Sc3Mn2PdGe3 (Amm2), (010) surface, 11.3 Å film / HSE03 (remark: not the ground state; doubtful: it includes the strain energy of another functional's geometry) / surface formation energy 1.6 J/m²
Cu₂HgSnSe₂S₂ (Fmm2, No. 42) / SOGGA / formation enthalpy -0.3 eV per atom
Cu3Au-type MnPt₃, Ni on the Mn site (Ni_Mn), substituted fraction x = 1/8 / HSE06 (remark: doubtful) / spin polarization ratio near the Fermi energy 0.46 % / net spin magnetization integrated over the cell 37.32 μ_B
W₃MoC₄ (112̄0) (P6̄m2, No. 187), slab thickness = 7.2 Å / HSE06 (remark: doubtful) / density of states within about 0.2 eV of the Fermi energy 0.267 states/eV per atom
LaFBrI (R3m, No. 160), Te on the I site (Te_I), substituted fraction x = 1/7 / HSE06+D3(BJ) (remark: doubtful: it includes the strain energy of another functional's geometry) / substitutional energy 2.8 eV
BaTa₂S₆ (C2/m, No. 12) / r2SCAN / electron effective mass 0.85 m_0
Ba₂CaAl₂As₄ (P1̄, No. 2), Hg on the Al site (Hg_Al), substituted fraction x = 1/8 / r2SCAN / substitutional energy 1.4 eV
Ni₃InSnS₂ (R3̄m, No. 166), neutral Sn antisite on the In site (Sn_In), supercell size: 28 atoms, reference: pure elements / OFR2 / formation enthalpy 0.4 eV
mullite-type Bi₂Fe₄O₉ / HSE06 (remark: not the ground state; doubtful: it includes the strain energy of another functional's geometry) / formation enthalpy -1.5 eV per atom
stannite-type CuZn₂InS₄ (1 0 0), slab thickness = 8.1 Å / HLE16 / ionization potential (IP) 6.3 eV
B-V₂O₅ (C2/c, No. 15), Rh on the vanadium site (Rh_V), 12.5% Rh substitution / SCAN+rVV10 / calculated largest energy gap near the Fermi level 0.705 eV / calculated energy separation between the highest filled and lowest empty states 0.287 eV; vs experimental value: undoped V2O5 (Pmmn): band gap = 2.23 eV
CrAuF₆ (R3̄, No. 148), neutral Au vacancy defect (Vac_Au), 32-atom supercell / HSE06 / calculated largest energy gap near the Fermi level 1.835 eV / calculated energy separation between the highest filled and lowest empty states 1.835 eV / net spin magnetization integrated over the cell 3 μ_B / largest local spin magnetic moment μ_spin 2.437 μ_B
NaZr₂AsTe₂ (R3̄m, No. 166) / MS-B86bl / density of states within about 0.4 eV of the Fermi energy 0.298 states/eV per atom
MoRuGe, thin film exposing the (112̄0) face, around 8 Å in thickness, indices relative to the ordered structure's axes, outermost Ru exchanged for W / r2SCAN / WF 4.7 eV
Rb2MgMnF6 (P4/mmm) / PBEsol+U (remark: not the ground state) / net magnetization 0.5 μB per atom
MgB₄ (Pnma, No. 62), Co on the B site (Co_B) (4-fold site), substituted fraction x = 1/32 / r2SCAN / a 5.728 Å / b-axis length 4.380 Å / cell parameter along the c axis 7.278 Å / ⟨d⟩ from the doped site to its 4 NNs 1.921 Å / change in cell volume per atom 2.777 %
Ta3NbCo8 (P-4m2), Zr substituting for Ta (next to 12 Co and 4 Ta), 1 in 6 / PBEsol+DMFT / largest persistent d-electron local moment in the paramagnet 0.284 μ_B / largest instantaneous d-shell magnetic moment 1.755 μ_B
Pd₉CuIn₂ (P4/mmm, No. 123), neutral Cu antisite on the In site (Cu_In), 24-atom supercell / HISS / density of states within about 0.4 eV of the Fermi energy 0.552 states/eV per atom
TiTa2Ge6, (001) film, about 14 Å thick ({0001} on the underlying hexagonal axes), with Zr for the outermost Ta / r2SCAN / WF 3.5 eV
ThIn₂PbTe₄ (P2/m, No. 10), Sb on the Te site (Sb_Te) (next to 3 In, 2 Pb and 1 Th), substituted fraction x = 1/16 / HSE06 / calculated largest energy gap near the Fermi level 0.436 eV / calculated energy separation between the highest filled and lowest empty states 0.000 eV
MgPdF₄ (0 1 0) (Cmmm, No. 65), slab thickness = 6.7 Å / HSE06 / ionization potential (IP) 8.3 eV
CrVO4-type InPO₄, Ga on the In site (Ga_In), substituted fraction x = 1/8 / PBEsol / calculated largest energy gap near the Fermi level 2.564 eV / calculated energy separation between the highest filled and lowest empty states 2.564 eV; vs experimental value: undoped InPO4 (orthorhombic, Cmcm): band gap = 4.5 eV
ZrTaCo₄ (F4̄3m, No. 216), Ti on the Zr site (Ti_Zr), substituted fraction x = 1/4 / PBEsol+DMFT / largest persistent d-electron local moment in the paramagnet 0.311 μ_B / largest instantaneous d-shell magnetic moment 1.628 μ_B
gamma′-Pt₃Al (3 1 1), slab thickness = 4.7 Å / r²SCAN+rVV10 / density of states within about 0.2 eV of the Fermi energy 0.572 states/eV per atom